First-principles data

low-density non-crystalline InGaZnO4 (mass density 4.75 g/cm³), Ga atom (bonded to 4 O at 1.80 to 1.89 Å), defect-free, quenched sample 6; DFT-r2SCAN (remark: such values missed their lab check; a learned potential made the glass); NQCC C_Q for Ga-71 -21.1 MHz; EFG tensor asymmetry 0.22